Computed values

rhombohedral ZnGaPS [R3m, no. 160], neutral antisite phosphorus on the sulfur sublattice, relative to the pure elements, supercell of 28 atoms by r2SCAN meta-GGA → formation energy E_f 2.27 eV
InGaPSb [Pmm2], neutral Ga-on-P antisite, under -1.6% of biaxial strain in the (001) plane (on the ordered crystal's own axes), 32-atom cell, from the pure elements by DFT (PBE) (remark: doubtful) → formation energy E_f 1.09 eV
trigonal Ga3Al3N5P [P3m1, no. 156], neutral interstitial nitrogen, relative to the pure elements, supercell of 36 atoms by DFT-LDA (remark: doubtful: it includes the strain energy of another functional's geometry) → formation energy E_f -1.02 eV
tetragonal PdAu3 [I4/mmm, no. 139], neutral oxygen interstitial, Au-rich case, periodic cell with 32 atoms by r2SCAN meta-GGA (remark: doubtful: it includes the strain energy of another functional's geometry) → formation energy E_f 2.35 eV
rhombohedral ScInZr2N4 [R3m, no. 160], neutral antisite indium on the zirconium sublattice (site 1 of 2), relative to the pure elements, supercell of 32 atoms by DFT-LDA (remark: doubtful: it includes the strain energy of another functional's geometry) → formation energy E_f 5.78 eV
MgO (magnesium oxide), neutral oxygen vacancy, Mg-rich case, periodic cell with 54 atoms by SevenNet-0 (machine-learned potential) → formation energy E_f 1.99 eV
hexagonal HfZrNi2Al2 [P-62m, no. 189], neutral zirconium vacancy, relative to the pure elements, supercell of 36 atoms by MACE-MPA-0 (machine-learned potential) → formation energy E_f 3.43 eV
monoclinic Al3GaP4 [Cm, no. 8], neutral phosphorus vacancy (site 2 of 4), relative to the pure elements, supercell of 32 atoms by PBE+D3 (remark: doubtful: it includes the strain energy of another functional's geometry) → formation energy E_f 3.74 eV
ScBi2AlO6 [R3], neutral O vacancy (next to 1 Al), 30-atom cell, from the pure elements by DFT (PBE) (remark: doubtful: it includes the strain energy of another functional's geometry) → formation energy E_f 4.38 eV
Hf3TiO8 [I-42m], neutral Hf vacancy (4-fold site), 24-atom cell, from the pure elements by MACE-MPA-0+D3(BJ) (machine-learned potential) → formation energy E_f 16.60 eV
triclinic Ge2SnSiO8 [P1, no. 1], neutral oxygen vacancy (site 2 of 8), relative to the pure elements, supercell of 36 atoms by DFT (PBE) (remark: doubtful: it includes the strain energy of another functional's geometry) → formation energy E_f 2.54 eV
trigonal CdHgTe2 [P3m1, no. 156], neutral hydrogen interstitial, relative to the pure elements, supercell of 36 atoms by r2SCAN meta-GGA (remark: doubtful) → formation energy E_f 1.43 eV
orthorhombic HfZr2MoB8 [Pmmm, no. 47], neutral boron vacancy (site 1 of 2), relative to the pure elements, supercell of 24 atoms by SevenNet-l3i5 (machine-learned potential) → formation energy E_f 1.52 eV
rhombohedral Al2PAs [R3m, no. 160], neutral aluminum vacancy (next to 3 As and 1 P), relative to the pure elements, supercell of 28 atoms by DFT-LDA (remark: doubtful: it includes the strain energy of another functional's geometry) → formation energy E_f 4.51 eV
trigonal Mg4SeTe3 [P3m1, no. 156], neutral magnesium vacancy (site 2 of 4), biaxially strained by -1% in the (0001) plane (ordered-cell indices), supercell of 32 atoms, chemical potentials of the pure elements by r2SCAN meta-GGA (remark: doubtful: it includes the strain energy of another functional's geometry) → formation energy E_f 4.13 eV
Sn2Ge7Si7 [C2], neutral Ge vacancy (site 4 of 4), 32-atom cell, from the pure elements by PET-OMat-S (machine-learned potential) → formation energy E_f 2.26 eV
trigonal W4Se7Te [P3m1, no. 156], neutral tungsten vacancy (site 3 of 4), relative to the pure elements, supercell of 36 atoms by DFT-LDA (remark: doubtful: it includes the strain energy of another functional's geometry) → formation energy E_f 5.03 eV
CuPt-ordered Ga2PAs, neutral gallium vacancy (next to 1 As and 3 P), relative to the pure elements, supercell of 28 atoms by DFT (PBE) → formation energy E_f 3.97 eV
Ta3NbSi4C8 [I-4m2], neutral Si-on-Ta antisite (site 2 of 2), 32-atom cell, from the pure elements by PET-OMat-S (machine-learned potential) → formation energy E_f -0.73 eV
hexagonal InGaS2 [P63mc, no. 186], neutral indium vacancy, (0001) biaxial strain ε = +1.5%, 32-atom cell, relative to the pure elements by r2SCAN+D4 (remark: doubtful: it includes the strain energy of another functional's geometry) → formation energy E_f 3.67 eV
SnBiSbTe4 [C2/m], neutral Sn vacancy, 42-atom cell, from the pure elements by rVV10 → formation energy E_f 1.38 eV
cubic Hf3InN4 [Pm-3m, no. 221], neutral nitrogen vacancy (next to 6 Hf), relative to the pure elements, supercell of 32 atoms by r2SCAN meta-GGA (remark: doubtful) → formation energy E_f 3.23 eV
SnSi3Ge4 [Amm2], neutral Si-on-Sn antisite, under -2% of biaxial strain in the (001) plane, 32-atom cell, from the pure elements by DFT (PBEsol) (remark: doubtful: it includes the strain energy of another functional's geometry) → formation energy E_f -0.29 eV
orthorhombic InGaAsSb [Pmm2, no. 25], neutral antisite antimony on the arsenic sublattice, relative to the pure elements, supercell of 32 atoms by DFT-LDA (remark: doubtful: it includes the strain energy of another functional's geometry) → formation energy E_f 0.11 eV
Si3Ge3N8 [R3], neutral H interstitial, 28-atom cell, from the pure elements by MACE-MPA-0 (machine-learned potential) → formation energy E_f -0.08 eV
orthorhombic Al3As2Sb [Imm2, no. 44], neutral antisite antimony on the arsenic sublattice, relative to the pure elements, supercell of 30 atoms by DFT (PBEsol) → formation energy E_f 0.74 eV
rhombohedral GaIn6P7 [R3m, no. 160], neutral phosphorus vacancy (site 2 of 7), relative to the pure elements, supercell of 42 atoms by r2SCAN+rVV10 (remark: doubtful: it includes the strain energy of another functional's geometry) → formation energy E_f 2.73 eV
GeSi5N8 [I-4], neutral Ge-on-Si antisite (site 2 of 2), 28-atom cell, from the pure elements by SevenNet-l3i5 (machine-learned potential) → formation energy E_f 2.46 eV
trigonal GaBN2 [P3m1, no. 156], neutral antisite boron on the gallium sublattice, relative to the pure elements, supercell of 36 atoms by WC (remark: doubtful: it includes the strain energy of another functional's geometry) → formation energy E_f -2.46 eV
monoclinic WMo7N8 [Cm, no. 8], neutral molybdenum vacancy (site 5 of 5), relative to the pure elements, supercell of 32 atoms by r2SCAN meta-GGA → formation energy E_f 0.88 eV
HfTe2 (hafnium ditelluride), neutral antisite tellurium on the hafnium sublattice in a sheet, Hf-rich case, periodic cell with 36 atoms by PET-OMat-S (machine-learned potential) → formation energy E_f 4.34 eV
rhombohedral Mn2TeSe [R-3m, no. 166], neutral tellurium vacancy, relative to the pure elements, supercell of 28 atoms by PET-OMat-S (machine-learned potential) → formation energy E_f 2.04 eV